First-principles data

Compound	Method	Remark	Shortest distance between two tin atoms [angstrom]
(323) twinning boundary in β-phase Sn	r²SCAN	r2SCAN puts another bulk phase lower; a lower structure may exist; may depend on the cell's size; the boundary is a wide layer	2.91